Li₅I₂Br₃ (space group I4/mmm); r²SCAN+D4; density 3.78 g/cc; decomposition energy ΔEd (compound minus competing phases) 22 meV per atom
ZnCd₂TeO₆ (space group P2₁/c); r²SCAN+rVV10; static dielectric constant κ 18
PtPrSb (space group P6₃mc); r²SCAN+rVV10; transport spin polarization (negative if minority spins dominate) 0.0 %; vF (rms) 4.36 10⁵ m/s; smallest unscreened plasma frequency for any polarisation direction 1.61 eV; ρλ product 46.8 10⁻¹⁶ Ω m²; (ρλ)_min (best transport axis) 39.4 10⁻¹⁶ Ω m²; resistivity scaling figure of merit ρ0 × λ (worst axis) 75.4 10⁻¹⁶ Ω m²
PbZn₅La₂ (space group Cmcm); r²SCAN, from the Fermi surface; mean free-carrier plasma frequency ωpl 2.75 eV